Calculated properties

1. reaction Ru(dmpd)2* + O* → Ru(CH3C(CH)CHC(CH2)CH3)(dmpd)* + OH* on Ru(10-15), dmpd: 2,4-dimethylpentadienyl: harmonic transition-state theory on optB88-vdW//rev-vdW-DF2 (remark: the same calculation in rev-vdW-DF2 missed its lab check on barriers; a much lower path may exist) log10 of the forward rate constant in s⁻¹ at 200 °C, per site at unit coverages -3.5, log10 of the forward rate constant in s⁻¹ at 300 °C, per site at unit coverages -0.8, log10 of the forward rate constant in s⁻¹ at 400 °C, per site at unit coverages 1.2, common logarithm of the rate constant of the back reaction in s⁻¹ per site, at 300 °C and unit coverages -11.4
2. dissociation step AlH₂(N(CH₃)₃)(ad) → AlH₂(ad) + N(CH₃)₃(ad) on the Ir(111) slab: harmonic transition-state theory on optB88-vdW//rev-vdW-DF2 (remark: the same calculation in rev-vdW-DF2 missed its lab check on barriers) log10 of the forward rate constant in s⁻¹ at 200 °C -1.3, log10 of the forward rate constant in s⁻¹ at 300 °C 1.3, log10 of the forward rate constant in s⁻¹ at 400 °C 3.1
3. the reaction Ta(CH3)3Cl* + AlH3Cl* → TaH(CH3)3Cl* + AlH2Cl* on Al-terminated Al3Ta(110): harmonic transition-state theory on RPBE//rev-vdW-DF2 log10 of the forward rate constant in s⁻¹ at 200 °C, per site at unit coverages 5.8, log10 of the forward rate constant in s⁻¹ at 300 °C, per site at unit coverages 7.1, log10 of the forward rate constant in s⁻¹ at 400 °C, per site at unit coverages 8.1, common logarithm of the rate constant of the back reaction in s⁻¹ per site, at 300 °C and unit coverages 6.8
4. dissociation of adsorbed (CH₃)₃CN into adsorbed CH₃C(CH₂)(CH₃)N and H on W(110): harmonic transition-state theory on RPBE//rev-vdW-DF2 log10 of the forward rate constant in s⁻¹ at 200 °C 3.8, log10 of the forward rate constant in s⁻¹ at 300 °C 5.3, log10 of the forward rate constant in s⁻¹ at 400 °C 6.4, common logarithm of the rate constant of the back reaction in s⁻¹ per site, at 300 °C and unit coverages 3.9
5. dissociation of adsorbed CH₃CH₂CH₂CH into CH₃CH₂CH₂C* and H* on Al-terminated Al₃Ti(110): harmonic transition-state theory on r²SCAN+rVV10//rev-vdW-DF2 (remark: the same calculation in rev-vdW-DF2 missed its lab check on barriers) log10 of the forward rate constant in s⁻¹ at 200 °C 8.5, log10 of the forward rate constant in s⁻¹ at 300 °C 9.3, log10 of the forward rate constant in s⁻¹ at 400 °C 9.9, common logarithm of the rate constant of the back reaction in s⁻¹ per site, at 300 °C and unit coverages 10.6
6. surface reaction CCCC(ads) → CCC(ads) + C(ads) on Ni-terminated δ-Ni₂Si(100) (indexed with b < a < c): harmonic transition-state theory on r²SCAN+rVV10//rev-vdW-DF2 (remark: the same calculation in rev-vdW-DF2 missed its lab check on barriers) log10 of the forward rate constant in s⁻¹ at 200 °C -8.1, log10 of the forward rate constant in s⁻¹ at 300 °C -4.4, log10 of the forward rate constant in s⁻¹ at 400 °C -1.9, common logarithm of the rate constant of the back reaction in s⁻¹ per site, at 300 °C and unit coverages 2.8
7. dissociation of adsorbed MoF₂ into adsorbed MoF and F on Mo(321): harmonic transition-state theory on rev-vdW-DF2 (remark: this method missed its lab check on barriers) log10 of the forward rate constant in s⁻¹ at 200 °C 12.6, log10 of the forward rate constant in s⁻¹ at 300 °C 12.6, log10 of the forward rate constant in s⁻¹ at 400 °C 12.6, common logarithm of the rate constant of the back reaction in s⁻¹ per site, at 300 °C and unit coverages 6.2
8. reaction Al(CH3)3* → Al(CH3)2* + CH3* on Al-terminated θ-CuAl2(001) precovered with 15.7 Al per nm², simulation cell of 1.46 nm² in the surface plane: harmonic transition-state theory on rev-vdW-DF2 (remark: this method missed its lab check on clean surfaces' barriers; the surface itself rearranges; an adsorbed state may be short-lived) log10 of the forward rate constant in s⁻¹ at 200 °C 12.9, log10 of the forward rate constant in s⁻¹ at 300 °C 12.9, log10 of the forward rate constant in s⁻¹ at 400 °C 12.9